First-principles data

compound, symmetry, case, theory, remark, result
zirconium titanium selenide Zr3TiSe8, #65, [010] axis strained uniaxially by -1.5%, r²SCAN, -, strain energy E_s 2.535 meV atom⁻¹; axial stress under uniaxial loading (tensile positive) -2.041 GPa
Ta2Pd, I4/mcm, on the lattice of Ta2Ni, rVV10, -, calculated band gap 0.00 eV
Ti3GaC, Pm-3m, "+3% biaxial strain in the (001) plane, other dimensions held", r²SCAN-L, -, density of states within about 0.2 eV of the Fermi energy 0.707 states/eV per atom; strain energy E_s 27.71 meV atom⁻¹; average of the two in-plane principal stresses (tension taken as positive) 10.24 GPa
intermetallic MoRu3Co2, #187, -, MACE-MPA-0 (machine-learned potential), -, lowest optical-branch frequency at the BZ center (negative for an imaginary mode) 73.76 1/cm
Li6PO5I, #216, -, HSE, -, electron effective mass m* 0.51 m₀
indium gallium aluminum antimonide In2Ga2Al3Sb7, #160, -, PET-OMat-S (machine-learned potential), -, heat of formation -0.12 eV per atom
vanadium telluride VTe2, #164, -, AM05+SOC, -, density of states within about 0.2 eV of the Fermi energy 0.872 states/eV per atom; largest local magnetic moment (spin contribution) 1.137 μB; maximum on-site orbital magnetic moment (absolute value) 0.017 μB
intermetallic Ir2Rh3Ag, #156, [0001] axis strained uniaxially by +1.5%, SCAN+rVV10, -, density of states within about 0.2 eV of the Fermi energy 1.096 states/eV per atom; strain energy E_s 2.823 meV atom⁻¹; axial stress under uniaxial loading (tensile positive) 4.443 GPa
Ca5Ir3S12, P-62m, +0.8% uniaxial strain along [1-100], r²SCAN, -, density of states within about 0.4 eV of the Fermi energy 0.650 states/eV per atom; strain energy E_s 0.105 meV atom⁻¹; axial stress under uniaxial loading (tensile positive) 0.179 GPa
RbNaLiNiO2, I-4m2, -, GGA-PBEsol, -, density of states within about 0.2 eV of the Fermi energy 0.762 states/eV per atom; degree of spin polarisation around E_F -100 %; largest local magnetic moment (spin contribution) 0.740 μB
Ir2Ni4In2C, P4/mmm, -, rSCAN, doubtful: it includes the strain energy of another functional's geometry, heat of formation -0.11 eV per atom
Sr2Cu3O5, Cmmm, -, GGA-PBEsol, -, density of states within about 0.2 eV of the Fermi energy 0.316 states/eV per atom